formula; symmetry; case; method; remark; highest zone-center phonon frequency [cm-1]
K1 Na1 Se1; #129; -; PBEsol; without LO-TO splitting; 209
Mo1 Si1 Zr1; #139; -; PBEsol; without LO-TO splitting; 361
HgSbP; R3m; -; SevenNet-0 (machine-learned potential); "doubtful: it relaxed to a cell whose proportions differ from the given one's by over 8%; without LO-TO splitting"; 296
Mn1 Pd5; #65; -; PET-OMat-S (machine-learned potential); without LO-TO splitting; 205
Co2 Fe1 Mn3; #123; -; MACE-MPA-0 (machine-learned potential); without LO-TO splitting; 234
Al6SbAs5; R3; -; GFN1-xTB (tight binding); without LO-TO splitting; 360
Pd1 S2 V1; #187; -; PBEsol; without LO-TO splitting; 541
SrAg2GeO4; I222; -; SevenNet-0 (machine-learned potential); without LO-TO splitting; 618
C₈H₁₀N₂; #14; -; CHGNet 0.3.0+D3(BJ) (machine-learned potential); without LO-TO splitting; 3004
Fr2PdH4; I4/mmm; -; PET-MAD-S 1.6 (machine-learned potential); without LO-TO splitting; 1923
Cd1 Mg1 S2 Se2 Zn2; #8; -; PET-OMat-S+D3(BJ) (machine-learned potential); without LO-TO splitting; 357
sodium monouranate; #55; +4.5% shear strain between [010] and [100]; r²SCAN; without LO-TO splitting; 762
Fe1 Ni2 S4; #12; -; SevenNet-l3i5 (machine-learned potential); without LO-TO splitting; 356
Ag1 F1 Pb1 Te1; #129; -; r²SCAN; without LO-TO splitting; 231
CaAl2P2; R-3m; -; PET-OMAD-S (machine-learned potential); without LO-TO splitting; 421
MoTiSn2Se8; C2/m; -; PET-OMat-S (machine-learned potential); without LO-TO splitting; 255
NbRuCoAl; F-43m; -; PBEsol; without LO-TO splitting; 313
Br2 Cu2 I2 Zn1; #1; -; PET-MAD-S 1.6 (machine-learned potential); without LO-TO splitting; 201
La2Ni4InSi3; P-4m2; -; MACE-MPA-0 (machine-learned potential); without LO-TO splitting; 293
In1 S2 Sc1; #166; -; PBEsol; without LO-TO splitting; 317
Ga1 H1 Si1 Sr1; #156; -2.4% biaxial strain in the (10-10) plane; SOGGA; "doubtful: the differences between the cells may be largely numerical noise or rounding; without LO-TO splitting"; 1101
SnHg3S4; P-43m; -; BLYP; without LO-TO splitting; 221
TaWO5; C2/c; -; MACE-MPA-0 (machine-learned potential); without LO-TO splitting; 870
Cd1 La2 O2 P2 Zn1; #115; -; PBEsol; without LO-TO splitting; 432
O1 Rb2 Sb2 Se3; #1; -; PBEsol; without LO-TO splitting; 567
Pd12In2AlGa; I4/mmm; -; SevenNet-l3i5 (machine-learned potential); without LO-TO splitting; 229
Co6 Rh1 Ru1; #25; -; MACE-MPA-0 (machine-learned potential); without LO-TO splitting; 268
carbon ditelluride; #64; at 1.5 GPa; HSE06+D3(BJ); without LO-TO splitting; 1077
Al1 Na1 Si1; #129; -; vdW-DF-cx; without LO-TO splitting; 398
Al10 Cu2 Mo1 W3; #123; -; EAM (force field); without LO-TO splitting; 319
Al2 P2 Sr1; #194; -; PBEsol; without LO-TO splitting; 431
C2 Hf1 N2 Ti3; #47; -; GFN1-xTB (tight binding); without LO-TO splitting; 609